First-principles data

Within SOGGA, wurtzite CdO (under uniaxial strain of -1% in the [1-100] direction) is found to have a calculated bandgap energy of 0.00 eV. Experimentally, unstrained CdO (Fm-3m) has an optical gap of 2.3 eV.